{"compound": "hexagonal La2O3", "space_group": "No. 164", "system": "substitutional bismuth impurity at the lanthanum site (BiLa), most stable configuration of each charge state", "method": "DD-r2SCAN", "remark": "not checked against measurements", "V_rel (q = +2, EF = VBM) [Å^3]": 3.7, "defect relaxation volume in charge state +2 at EF = E_CBM [Å^3]": 4.6, "slope of defect formation energy vs. (001) biaxial tensile strain, charge state +2, Fermi level at VBM [meV/%]": 141, "strain derivative of the defect formation energy for uniaxial stress along [100] (tensile strain positive), charge state +2, EF at the VBM, minimum over defect orientations [meV/%]": 27, "maximum strain derivative of the defect formation energy over orientations, uniaxial tension along [100], charge state +2, Fermi level at the VBM [meV/%]": 27}
{"compound": "rock-salt ZrN", "space_group": "Fm-3m", "system": "B on N's site", "method": "DFT (PBEsol)", "remark": "not checked against measurements", "V_rel [Å^3]": 4.6, "strain derivative of the formation energy under tensile biaxial strain in the (001) plane [meV/%]": -124, "strain derivative of the defect formation energy under uniaxial tension along [100] [meV/%]": -52}
{"compound": "AuAl2", "space_group": "No. 225", "system": "carbon interstitial defect (C(i))", "method": "r2SCAN meta-GGA", "relaxation volume in a 192-site supercell [Å^3]": 11.1, "shortest defect–Al distance [Å]": 2.03, "Bader charge on the C point-defect atom [e]": -2.56}
{"compound": "Pd2Si", "space_group": "No. 189", "system": "one F atom captured by the Si monovacancy, the lowest of the inequivalent Si sites, F next to 1 Si, host Si displaced off the lattice sites", "method": "r2SCAN meta-GGA", "remark": "rough, from a coarse k-mesh", "V_rel [Å^3]": 6.2}
{"compound": "4H-SiC", "system": "calcium interstitial defect (Ca(i)), in the lowest-energy configuration along its migration path", "method": "r2SCAN meta-GGA", "remark": "a rival form or path lies close; not checked against measurements", "V_rel (q = +2, EF = VBM) [Å^3]": 19.9, "defect relaxation volume in charge state +2 at EF = E_CBM [Å^3]": 20.7}
{"compound": "wurtzite GaN", "space_group": "No. 186", "system": "substitutional strontium impurity at the gallium site (SrGa), most stable configuration of each charge state", "method": "DD-r2SCAN", "remark": "not checked against measurements", "V_rel (q = -1, EF = VBM) [Å^3]": 15.6, "defect relaxation volume in charge state -1 at EF = E_CBM [Å^3]": 9.5, "slope of defect formation energy vs. (001) biaxial tensile strain, charge state -1, Fermi level at VBM [meV/%]": -316, "dE_f/dε (uniaxial stress ∥ [100], tensile ε > 0, q = -1, EF = E_VBM) [meV/%]": -106}
{"compound": "polar orthorhombic HfO2", "space_group": "No. 29", "system": "magnesium–vacancy defect pair (MgHf–VO), most stable configuration of each charge state", "method": "r2SCAN meta-GGA", "remark": "not checked against measurements", "V_rel (q = -1, EF = VBM) [Å^3]": 0.4, "defect relaxation volume in charge state -1 at EF = E_CBM [Å^3]": -1.4}
{"compound": "monoclinic ZrO2", "space_group": "P21/c", "system": "Cl on O's site next to a vacancy of O, in the lowest form on its migration path", "method": "r2SCAN meta-GGA", "remark": "a rival form or path lies close; not checked against measurements", "V_rel (q = +1, EF = VBM) [Å^3]": 1.0, "defect relaxation volume in charge state +1 at EF = E_CBM [Å^3]": 1.1}
{"compound": "wurtzite AlN", "system": "carbon interstitial defect (C(i)), most stable configuration of each charge state", "method": "DD-r2SCAN", "remark": "not checked against measurements", "V_rel (q = +1, EF = VBM) [Å^3]": 13.1, "defect relaxation volume in charge state +1 at EF = E_CBM [Å^3]": 20.2, "slope of defect formation energy vs. (001) biaxial tensile strain, charge state +1, Fermi level at VBM [meV/%]": -160, "strain derivative of the defect formation energy for uniaxial stress along [100] (tensile strain positive), charge state +1, EF at the VBM, minimum over defect orientations [meV/%]": -71, "maximum strain derivative of the defect formation energy over orientations, uniaxial tension along [100], charge state +1, Fermi level at the VBM [meV/%]": -28}
{"compound": "Al", "space_group": "No. 225", "system": "substitutional tellurium (TeAl)", "method": "r2SCAN meta-GGA", "relaxation volume in a 216-site supercell [Å^3]": 15.2, "shortest defect–Al distance [Å]": 2.93}
{"compound": "NiSi", "space_group": "No. 62", "system": "sulfur interstitial defect (S(i)), most stable site, S takes a site of Ni and pushes that atom out, S next to 2 Ni and 4 Si, host Ni displaced off the lattice sites", "method": "r2SCAN meta-GGA", "remark": "rough, from a coarse k-mesh", "V_rel [Å^3]": 19.2}
{"compound": "B2 RuAl", "space_group": "No. 221", "system": "substitutional vanadium impurity at the ruthenium site", "method": "RPBE", "remark": "not checked against measurements", "V_rel [Å^3]": 2.3, "strain derivative of the formation energy under tensile biaxial strain in the (001) plane [meV/%]": -29, "strain derivative of the defect formation energy under uniaxial tension along [100] [meV/%]": -10}
{"compound": "zinc-blende SiGe", "space_group": "No. 216", "system": "substitutional ruthenium impurity at the silicon site (RuSi), ordered phase of the alloy, minimum-energy defect configuration at each q", "method": "DD-r2SCAN", "remark": "the same atoms are lower as another defect; not checked against measurements", "V_rel (q = -1, EF = VBM) [Å^3]": 0.0, "defect relaxation volume in charge state -1 at EF = E_CBM [Å^3]": 2.6, "lowest (most negative or least positive) strain derivative of the formation energy among defect orientations, (001) biaxial tension, charge state -1, Fermi level at the valence band maximum [meV/%]": -38, "maximum dE_f/dε over defect orientations for biaxial tensile strain in the (001) plane, q = -1, EF at the VBM [meV/%]": 19, "strain derivative of the defect formation energy for uniaxial stress along [110] (tensile strain positive), charge state -1, EF at the VBM, minimum over defect orientations [meV/%]": -59, "maximum strain derivative of the defect formation energy over orientations, uniaxial tension along [110], charge state -1, Fermi level at the VBM [meV/%]": 22}
{"compound": "fcc Ir", "space_group": "Fm-3m", "system": "Cd on Ir's site", "method": "RPBE", "remark": "the same calculation in PBEsol missed its lab check", "V_rel [Å^3]": 4.4, "strain derivative of the formation energy under tensile biaxial strain in the (111) plane [meV/%]": -138, "strain derivative of the defect formation energy under uniaxial tension along [100] [meV/%]": -41}
{"compound": "diamond cubic Si", "system": "vacancy–vacancy defect pair (VSi–VSi), most stable configuration of each charge state", "method": "DD-r2SCAN", "V_rel (q = +1, EF = VBM) [Å^3]": -22.8, "defect relaxation volume in charge state +1 at EF = E_CBM [Å^3]": -25.6, "lowest (most negative or least positive) strain derivative of the formation energy among defect orientations, (001) biaxial tension, charge state +1, Fermi level at the valence band maximum [meV/%]": 98, "maximum dE_f/dε over defect orientations for biaxial tensile strain in the (001) plane, q = +1, EF at the VBM [meV/%]": 340, "strain derivative of the defect formation energy for uniaxial stress along [110] (tensile strain positive), charge state +1, EF at the VBM, minimum over defect orientations [meV/%]": 0, "maximum strain derivative of the defect formation energy over orientations, uniaxial tension along [110], charge state +1, Fermi level at the VBM [meV/%]": 319}
{"compound": "IrAl", "space_group": "Pm-3m", "system": "P migration by the interstitial mechanism, at the highest saddle for diffusion in three dimensions, P next to 3 Al and 2 Ir, host Al displaced off the lattice sites", "method": "r2SCAN meta-GGA", "remark": "the real crystal is probably full of vacancies, unlike this ideal one; rough, from a coarse k-mesh", "V_rel [Å^3]": 26.0}
{"compound": "L12 Al3Sc", "system": "substitutional rhodium impurity at the scandium site (RhSc)", "method": "DFT (PBEsol)", "remark": "not checked against measurements", "V_rel [Å^3]": -3.6, "biaxial strain coefficient of the defect formation energy ((001) plane, tensile positive), lowest value over all orientations [meV/%]": 10, "max. slope of formation energy vs. (001) in-plane biaxial tensile strain across orientational variants of the defect [meV/%]": 78, "lowest slope of formation energy vs. tensile strain among defect orientations, uniaxial stress along [100] [meV/%]": -24, "strain derivative of the defect formation energy for uniaxial stress along [100] (tensile strain positive), maximum over defect orientations [meV/%]": 32}
{"compound": "MoSi2", "space_group": "I4/mmm", "system": "Ru on Mo's site", "method": "r2SCAN meta-GGA", "relaxation volume in a 225-site supercell [Å^3]": -2.1, "shortest defect–Si distance [Å]": 2.63, "Bader charge on the Ru point-defect atom [e]": -0.69}
{"compound": "FeSi-type CoSi", "system": "substitutional zirconium impurity at the cobalt site (ZrCo)", "method": "r2SCAN meta-GGA", "remark": "not checked against measurements", "V_rel [Å^3]": 17.8, "m_loc (solute) [μ_B]": 0.2, "difference in total spin moment between the defective and perfect supercells, M(defect) − M(perfect) [μ_B]": 2.2, "strain derivative of the formation energy under tensile biaxial strain in the (001) plane [meV/%]": -339, "strain derivative of the defect formation energy under uniaxial tension along [100] [meV/%]": -122}
{"compound": "β-Ga2O3", "space_group": "No. 12", "system": "substitutional tin impurity at the gallium site (SnGa), most stable configuration of each charge state", "method": "HSE06 hybrid DFT", "remark": "not checked against measurements", "V_rel (q = +1, EF = VBM) [Å^3]": 6.2, "defect relaxation volume in charge state +1 at EF = E_CBM [Å^3]": 13.6, "slope of defect formation energy vs. (001) biaxial tensile strain, charge state +1, Fermi level at VBM [meV/%]": -100, "dE_f/dε (uniaxial stress ∥ [100], tensile ε > 0, q = +1, EF = E_VBM) [meV/%]": -15}
{"compound": "NiAl", "space_group": "No. 221", "system": "nitrogen interstitial defect (N(i)), alternative low-energy configuration, N coordinated to 2 Al and 4 Ni, 1.43 Å from the closest Al site of the defect-free lattice", "method": "r2SCAN meta-GGA", "remark": "rough, from a coarse k-mesh", "V_rel [Å^3]": 9.5}
{"compound": "CuAu-type InGaAs2", "system": "substitutional tin impurity at the indium site (SnIn), ordered phase of the alloy, minimum-energy defect configuration at each q", "method": "r2SCAN meta-GGA", "remark": "not checked against measurements", "V_rel (q = +1, EF = VBM) [Å^3]": 3.0, "defect relaxation volume in charge state +1 at EF = E_CBM [Å^3]": 18.3, "slope of defect formation energy vs. (001) biaxial tensile strain, charge state +1, Fermi level at VBM [meV/%]": -54, "dE_f/dε under uniaxial stress ∥ [100] (tetragonal setting, tensile ε > 0, charge state +1, EF = E_VBM) [meV/%]": -26}
{"compound": "ZB GaAs", "system": "oxygen–vacancy defect pair (OAs–VGa), most stable configuration of each charge state", "method": "r2SCAN meta-GGA", "V_rel (q = -2, EF = VBM) [Å^3]": -31.1, "defect relaxation volume in charge state -2 at EF = E_CBM [Å^3]": -66.6, "slope of defect formation energy vs. (001) biaxial tensile strain, charge state -2, Fermi level at VBM [meV/%]": 161, "strain derivative of the defect formation energy for uniaxial stress along [110] (tensile strain positive), charge state -2, EF at the VBM, minimum over defect orientations [meV/%]": 51, "maximum strain derivative of the defect formation energy over orientations, uniaxial tension along [110], charge state -2, Fermi level at the VBM [meV/%]": 107}
{"compound": "rock-salt TiN", "space_group": "No. 225", "system": "substitutional indium impurity at the titanium site (InTi)", "method": "DFT (PBEsol)", "remark": "not checked against measurements", "V_rel [Å^3]": 6.9, "strain derivative of the formation energy under tensile biaxial strain in the (001) plane [meV/%]": -206, "strain derivative of the defect formation energy under uniaxial tension along [100] [meV/%]": -86}
{"compound": "AlP", "space_group": "F-43m", "system": "As on P's site at the intrinsic stacking fault on (111), charge 0", "method": "r2SCAN (VASP)", "relaxation volume Ω_rel in the bulk-like region distant from the fault [Å^3]": 4.4}
{"compound": "RuO2", "space_group": "No. 136", "system": "hydrogen interstitial defect (H(i)), most favorable position, H 1-fold coordinated by O", "method": "r2SCAN meta-GGA", "remark": "run without spin, though r2SCAN would give the crystal moments; rough, from a coarse k-mesh", "V_rel [Å^3]": 3.5}
{"compound": "CoSi2", "space_group": "No. 225", "system": "substitutional sulfur impurity at the silicon site (SSi)", "method": "r2SCAN meta-GGA", "relaxation volume in a 192-site supercell [Å^3]": 0.3, "shortest defect–Co distance [Å]": 2.20, "Bader charge on the S point-defect atom [e]": -0.65}
{"compound": "rhombohedral LaAlO3", "space_group": "No. 167", "system": "vacancy–vacancy defect pair (VLa–VO), most stable configuration of each charge state", "method": "HSE06 hybrid DFT", "remark": "rough, as the host's stress is far from linear; not checked against measurements", "V_rel (q = -1, EF = VBM) [Å^3]": -0.9, "defect relaxation volume in charge state -1 at EF = E_CBM [Å^3]": 0.5, "slope of defect formation energy vs. (001) biaxial tensile strain, charge state -1, Fermi level at VBM [meV/%]": 94, "strain derivative of the defect formation energy for uniaxial stress along [100] (tensile strain positive), charge state -1, EF at the VBM, minimum over defect orientations [meV/%]": -41, "maximum strain derivative of the defect formation energy over orientations, uniaxial tension along [100], charge state -1, Fermi level at the VBM [meV/%]": 52}
{"compound": "zinc-blende ZnS", "space_group": "No. 216", "system": "vacancy–vacancy defect pair (VZn–VZn), most stable configuration of each charge state", "method": "HSE06 hybrid DFT", "remark": "not checked against measurements", "V_rel (q = -2, EF = VBM) [Å^3]": -7.8, "defect relaxation volume in charge state -2 at EF = E_CBM [Å^3]": -28.0, "lowest (most negative or least positive) strain derivative of the formation energy among defect orientations, (001) biaxial tension, charge state -2, Fermi level at the valence band maximum [meV/%]": -1, "maximum dE_f/dε over defect orientations for biaxial tensile strain in the (001) plane, q = -2, EF at the VBM [meV/%]": 92, "strain derivative of the defect formation energy for uniaxial stress along [110] (tensile strain positive), charge state -2, EF at the VBM, minimum over defect orientations [meV/%]": -5, "maximum strain derivative of the defect formation energy over orientations, uniaxial tension along [110], charge state -2, Fermi level at the VBM [meV/%]": 77}
{"compound": "Nb", "space_group": "No. 229", "system": "hydrogen interstitial defect (H(i))", "method": "r2SCAN meta-GGA", "relaxation volume in a 216-site supercell [Å^3]": 3.1, "shortest defect–Nb distance [Å]": 1.92, "Bader charge on the H point-defect atom [e]": -0.70}
{"compound": "InAs", "space_group": "No. 216", "system": "boron replacing indium at the intrinsic stacking fault on the (111) plane, defect charge of 0", "method": "r2SCAN (VASP)", "relaxation volume Ω_rel in the bulk-like region distant from the fault [Å^3]": -39.1}
{"compound": "β-Si3N4", "system": "substitutional osmium impurity at the silicon site (OsSi), most stable configuration of each charge state", "method": "DD-r2SCAN", "remark": "not checked against measurements", "V_rel (q = -1, EF = VBM) [Å^3]": 7.9, "defect relaxation volume in charge state -1 at EF = E_CBM [Å^3]": 5.6}